gas-phase reaction Rh2Cl2(PF3)4 → Rh2Cl2(PF3)3 + PF3 by a collision-limit estimate on ωB97M-V//PBE0-D3(BJ) with Lindemann falloff (remark: not checked against measurements) => log10(k_max / s⁻¹) at 300 °C in 100 Pa N2, with k_max an upper bound on the rate constant 1.0